β-Si3N4(0001) with 6.0 Cl and 6.0 NH per nm², surface N atom (bonded to 3 Si; 1.7 Å below the surface's top heavy atom; one of 3 alike); HSE06 ΔSCF on r²SCAN+rVV10 geometries (remark: its lab check passed, but had no case like this); N 1s binding energy (referenced to the vacuum level, calibrated to one measured line): 402.69 eV; N 1s chemical shift referenced to the substrate's own N 1s line: -0.03 eV
hydroxylated α-cristobalite SiO2(101) (single silanols, 4.9 OH/nm²), N atom (in C8H19N2OW; bonded to C and W; one of 2 alike) of the adsorbed product of the step O-W(NtBu)2(NMe2)* + H2O → O-W(NtBu)2(OH)* + HNMe2 (earlier: W(NtBu)2(NMe2)2 binds at O-H and loses NMe2 as HNMe2), surface coverage 0.61 nm⁻²; PBEsol ΔSCF on r²SCAN+rVV10 geometries (remark: its lab check passed, but had no case like this; the product may have lower forms); N 1s XPS peak position on a binding-energy scale zeroed at the adsorbate-free surface's vacuum level and calibrated with one measured line: 402.82 eV